Computed values

Pt2ZrCaAs2 (P63/mmc)
functional: r²SCAN
width of the photon-energy range with indefinite permittivity: 0.00 eV
chroma √(a*² + b*²): 8
CIELAB L*: 65
a* (CIE 1976 L*a*b*): 2
b* (yellowness/blueness): -8
smallest eigenvalue of the plasma frequency tensor: 3.07 eV

HgPd5Se (P4/mmm)
functional: r²SCAN
width of the photon-energy range with indefinite permittivity: 0.00 eV
chroma √(a*² + b*²): 3
CIELAB L*: 82
a* (CIE 1976 L*a*b*): 0.00
b* (yellowness/blueness): 3
smallest eigenvalue of the plasma frequency tensor: 2.87 eV

Y3AsS2 (I4/mmm)
functional: r²SCAN
width of the photon-energy range with indefinite permittivity: 0.00 eV
chroma √(a*² + b*²): 28
CIELAB L*: 50
a* (CIE 1976 L*a*b*): 27
b* (yellowness/blueness): 6
smallest eigenvalue of the plasma frequency tensor: 4.58 eV

Tl4Sr (I4/m)
functional: r²SCAN
width of the photon-energy range with indefinite permittivity: 0.00 eV
chroma √(a*² + b*²): 4
CIELAB L*: 87
a* (CIE 1976 L*a*b*): 1
b* (yellowness/blueness): -4
smallest eigenvalue of the plasma frequency tensor: 5.16 eV

Ni3Zr2Si4 (Cmce)
functional: r²SCAN
width of the photon-energy range with indefinite permittivity: 0.00 eV
chroma √(a*² + b*²): 2
CIELAB L*: 74
a* (CIE 1976 L*a*b*): 2
b* (yellowness/blueness): 1
smallest eigenvalue of the plasma frequency tensor: 2.39 eV

HfSiS (P4/nmm)
functional: r2SCAN+rVV10
width of the photon-energy range with indefinite permittivity: 0.36 eV
chroma √(a*² + b*²): 2
CIELAB L*: 71
a* (CIE 1976 L*a*b*): 0.00
b* (yellowness/blueness): 2
smallest eigenvalue of the plasma frequency tensor: 1.27 eV

Ni4Zn3Ge (Im-3m)
functional: r²SCAN
width of the photon-energy range with indefinite permittivity: 0.00 eV
chroma √(a*² + b*²): 16
CIELAB L*: 78
a* (CIE 1976 L*a*b*): -5
b* (yellowness/blueness): 15
smallest eigenvalue of the plasma frequency tensor: 5.53 eV

CaIn2Sn (P4/mmm)
functional: r²SCAN
width of the photon-energy range with indefinite permittivity: 0.00 eV
chroma √(a*² + b*²): 1
CIELAB L*: 91
a* (CIE 1976 L*a*b*): 1
b* (yellowness/blueness): 1
smallest eigenvalue of the plasma frequency tensor: 7.60 eV

Sn6Cu8Li15 (Fm-3m)
functional: r²SCAN
width of the photon-energy range with indefinite permittivity: 0.00 eV
chroma √(a*² + b*²): 17
CIELAB L*: 78
a* (CIE 1976 L*a*b*): -1
b* (yellowness/blueness): 17
smallest eigenvalue of the plasma frequency tensor: 3.92 eV

Ga6PtPd2 (P-3m1)
functional: r²SCAN
width of the photon-energy range with indefinite permittivity: 0.00 eV
chroma √(a*² + b*²): 23
CIELAB L*: 86
a* (CIE 1976 L*a*b*): 3
b* (yellowness/blueness): 22
smallest eigenvalue of the plasma frequency tensor: 7.77 eV

Bi3CuPd3Mg2 (P3m1)
functional: r2SCAN+rVV10
width of the photon-energy range with indefinite permittivity: 0.00 eV
chroma √(a*² + b*²): 11
CIELAB L*: 68
a* (CIE 1976 L*a*b*): 10
b* (yellowness/blueness): -4
smallest eigenvalue of the plasma frequency tensor: 4.37 eV

LiCuAl5 (P4/mmm)
functional: r²SCAN
width of the photon-energy range with indefinite permittivity: 0.00 eV
chroma √(a*² + b*²): 4
CIELAB L*: 88
a* (CIE 1976 L*a*b*): -1
b* (yellowness/blueness): -4
smallest eigenvalue of the plasma frequency tensor: 6.83 eV

GaSr2Si3 (P-6m2)
functional: r²SCAN
width of the photon-energy range with indefinite permittivity: 0.00 eV
chroma √(a*² + b*²): 9
CIELAB L*: 62
a* (CIE 1976 L*a*b*): 8
b* (yellowness/blueness): -4
smallest eigenvalue of the plasma frequency tensor: 2.61 eV

InPd5Se (P4/mmm)
functional: r²SCAN
width of the photon-energy range with indefinite permittivity: 0.00 eV
chroma √(a*² + b*²): 3
CIELAB L*: 81
a* (CIE 1976 L*a*b*): 3
b* (yellowness/blueness): 2
smallest eigenvalue of the plasma frequency tensor: 3.26 eV

AlRhMg2 (F-43m)
functional: r²SCAN
width of the photon-energy range with indefinite permittivity: 0.00 eV
chroma √(a*² + b*²): 13
CIELAB L*: 67
a* (CIE 1976 L*a*b*): 2
b* (yellowness/blueness): -12
smallest eigenvalue of the plasma frequency tensor: 6.69 eV

AlMgY (P-62m)
functional: r²SCAN
width of the photon-energy range with indefinite permittivity: 0.00 eV
chroma √(a*² + b*²): 6
CIELAB L*: 83
a* (CIE 1976 L*a*b*): -4
b* (yellowness/blueness): 5
smallest eigenvalue of the plasma frequency tensor: 1.46 eV

Cu3Au-type ZnPt3
functional: r²SCAN
width of the photon-energy range with indefinite permittivity: 0.00 eV
chroma √(a*² + b*²): 7
CIELAB L*: 86
a* (CIE 1976 L*a*b*): -6
b* (yellowness/blueness): 4
smallest eigenvalue of the plasma frequency tensor: 6.59 eV

nevskite (BiSe) (P-3m1)
functional: r2SCAN+rVV10
width of the photon-energy range with indefinite permittivity: 0.00 eV
localized surface plasmon resonance quality factor −ε1/ε2 at 633 nm: 0.00

Sn2Cd7Li11As8 (P-4m2)
functional: r2SCAN+rVV10
width of the photon-energy range with indefinite permittivity: 0.00 eV
chroma √(a*² + b*²): 5
CIELAB L*: 61
a* (CIE 1976 L*a*b*): 0.00
b* (yellowness/blueness): -5
smallest eigenvalue of the plasma frequency tensor: 0.59 eV

Heusler ScPd2In (Fm-3m)
functional: r²SCAN
width of the photon-energy range with indefinite permittivity: 0.00 eV
chroma √(a*² + b*²): 12
CIELAB L*: 65
a* (CIE 1976 L*a*b*): 12
b* (yellowness/blueness): 0.00
smallest eigenvalue of the plasma frequency tensor: 5.90 eV

Pt2Hf (I4/mmm)
functional: r²SCAN
width of the photon-energy range with indefinite permittivity: 0.00 eV
chroma √(a*² + b*²): 4
CIELAB L*: 68
a* (CIE 1976 L*a*b*): 3
b* (yellowness/blueness): -2
smallest eigenvalue of the plasma frequency tensor: 4.52 eV

anti-post-perovskite V3PN
functional: r2SCAN+rVV10
width of the photon-energy range with indefinite permittivity: 0.00 eV
chroma √(a*² + b*²): 7
CIELAB L*: 83
a* (CIE 1976 L*a*b*): 0.00
b* (yellowness/blueness): 7
smallest eigenvalue of the plasma frequency tensor: 2.94 eV

PbTlSr (P63/mmc)
functional: r²SCAN
width of the photon-energy range with indefinite permittivity: 0.00 eV
chroma √(a*² + b*²): 1
CIELAB L*: 86
a* (CIE 1976 L*a*b*): 1
b* (yellowness/blueness): 1
smallest eigenvalue of the plasma frequency tensor: 4.61 eV

Sn2SrAs2 (R-3m)
functional: r²SCAN
width of the photon-energy range with indefinite permittivity: 0.00 eV
chroma √(a*² + b*²): 8
CIELAB L*: 73
a* (CIE 1976 L*a*b*): 2
b* (yellowness/blueness): -7
total solar absorptance of a smooth, flat surface: 54 %

AgPTe2 (R-3m)
functional: r²SCAN
width of the photon-energy range with indefinite permittivity: 0.00 eV
chroma √(a*² + b*²): 2
CIELAB L*: 91
a* (CIE 1976 L*a*b*): -1
b* (yellowness/blueness): -2
smallest eigenvalue of the plasma frequency tensor: 3.99 eV

Ti3PO2 (P-3m1)
functional: r²SCAN
width of the photon-energy range with indefinite permittivity: 0.00 eV
chroma √(a*² + b*²): 8
CIELAB L*: 85
a* (CIE 1976 L*a*b*): 0.00
b* (yellowness/blueness): 8
smallest eigenvalue of the plasma frequency tensor: 2.22 eV

Tl2PdSr (Cmcm)
functional: r2SCAN+rVV10
width of the photon-energy range with indefinite permittivity: 0.00 eV
chroma √(a*² + b*²): 4
CIELAB L*: 80
a* (CIE 1976 L*a*b*): -2
b* (yellowness/blueness): 4
smallest eigenvalue of the plasma frequency tensor: 4.18 eV

Pd2CsSi2 (I4/mmm)
functional: r²SCAN
width of the photon-energy range with indefinite permittivity: 0.66 eV
chroma √(a*² + b*²): 14
CIELAB L*: 76
a* (CIE 1976 L*a*b*): -11
b* (yellowness/blueness): 8
smallest eigenvalue of the plasma frequency tensor: 1.61 eV

Zr2Sc2N2S3 (R-3m)
functional: r²SCAN
width of the photon-energy range with indefinite permittivity: 0.90 eV
chroma √(a*² + b*²): 22
CIELAB L*: 58
a* (CIE 1976 L*a*b*): 4
b* (yellowness/blueness): 22
smallest eigenvalue of the plasma frequency tensor: 0.87 eV

monoclinic NbTe2
functional: r2SCAN+rVV10
width of the photon-energy range with indefinite permittivity: 0.00 eV
chroma √(a*² + b*²): 1
CIELAB L*: 70
a* (CIE 1976 L*a*b*): 1
b* (yellowness/blueness): 1
smallest eigenvalue of the plasma frequency tensor: 1.21 eV

Ga2Pt2Lu (I4/mmm)
functional: r²SCAN
width of the photon-energy range with indefinite permittivity: 0.00 eV
chroma √(a*² + b*²): 34
CIELAB L*: 82
a* (CIE 1976 L*a*b*): 2
b* (yellowness/blueness): 34
smallest eigenvalue of the plasma frequency tensor: 6.12 eV

K2CoPt3Te6 (P-3m1)
functional: r2SCAN+rVV10
width of the photon-energy range with indefinite permittivity: 0.00 eV
chroma √(a*² + b*²): 4
CIELAB L*: 68
a* (CIE 1976 L*a*b*): -3
b* (yellowness/blueness): 3
smallest eigenvalue of the plasma frequency tensor: 1.29 eV